Computed values

HSE06-D3(BJ)//r2SCAN+rVV10 run on amorphous SiO2 with 4.1 OH per nm², etch step (*O)3SiF + CH2F2(g) → (*O)2SiF2 + *OCH2F (CH2F2 breaking the Si-O back bond), at the Si that starts bonded to F at 1.58, O at 1.60, O at 1.61 and O at 1.63 Å, whose 1.63 Å bond breaks, 1.45 nm² cell (remark: r2SCAN+rVV10 missed its lab check on barriers; a lower path may exist; one patch of a glass that a learned potential made; one site of one small amorphous model; the reference surface relaxed to a lower form; the surface is metastable, as it has a lower form) finished: intrinsic activation barrier (referenced to the adsorbed reactants) = 2.79 eV, TS energy relative to isolated reactants = 2.43 eV, back-reaction barrier = 3.73 eV, overall barrier height (largest energy of any state relative to any preceding state) = 2.79 eV
r2SCAN+rVV10 run on Si(111), with one F on each top Si atom, etch step (*Si)2SiF2 + H(g) → (*Si)SiHF2 + *Si• (H• breaking the Si-Si back bond; once the site has reacted with 1 F2), 1.15 nm² cell (remark: this method missed its lab check on barriers; an adsorbed atom starts beneath the surface; no saddle was found; semilocal DFT tends to lower or remove radicals' barriers) finished: transition-state energy relative to the initial state of the path = 0.00 eV